Computed values

Q: What does DFT-r2SCAN give for Cl bound to the Rh vacancy in RhAl (rhodium aluminide) (space group Pm3̄m, cubic) (remark: not checked against measurements; the small cell strains the interstitial, raising its energy)?
A: The log10 of the vacancies per host atom needed to trap half of the Cl (100 °C) is -59.9, the log10 of the vacancies per host atom needed to trap half of the Cl (400 °C) is -33.7 and the log10 of the vacancies per host atom needed to trap half of the Cl (800 °C) is -21.5.

Q: What does RPBE on rescaled r2SCAN geometries give for Cl bound to the N vacancy in TiN (titanium nitride) (space group Fm3̄m, cubic) (remark: not checked against measurements; the small cell strains the interstitial, raising its energy)?
A: The log10 of the vacancies per host atom needed to trap half of the Cl (100 °C) is -83.7, the log10 of the vacancies per host atom needed to trap half of the Cl (400 °C) is -46.0 and the log10 of the vacancies per host atom needed to trap half of the Cl (800 °C) is -28.5.